With MS-PBEl, we obtain for Na$_{2}$ZrCl$_{6}$ (space group R-3, No. 148) (remark: doubtful) an effective mass of electrons of 3.73 mₑ.

Calculations on a neutral Ag vacancy (next to 10 Ag and 2 Pd) in PdAg8 (space group I4/mmm) (27-atom cell, Pd-rich) with r2SCAN+rVV10 yield an energy of formation of 1.14 eV.

With PET-OMat-S (machine-learned potential), we obtain for Ti3Pt3Ge2Si (space group P-62m) a C44 of 78.12 GPa, a max. Γ phonon freq. (computed cell) of 351.4 cm-1, a VRH Poisson's ratio of 0.352, a longitudinal wave velocity of the polycrystalline aggregate of 4.806 km/s, a S-wave velocity of the polycrystalline material of 2.298 km/s and a Debye characteristic temperature from elastic data of 308.1 K.

With PBEsol, we obtain for a (001) slab of Sc$_{3}$Zr$_{2}$Co$_{2}$ (space group C2/m, No. 12) (thickness t = 14.9 Å) an E$_{surf}$ of 1.55 J/m2.